Computed values

V_O–N complex near the a-HfO2/a-InGa3Zn2O8 interface, 0.7 Å deep in a-InGa3Zn2O8, measured from interface 1 by TASK (remark: one site in one model; includes a wider rearrangement of the stack; an unsure charge correction; the same calculation in HSE06 missed its lab check) → thermodynamic transition level ε(+5/+3) relative to the valence band maximum of amorphous InGa3Zn2O8 1.71 eV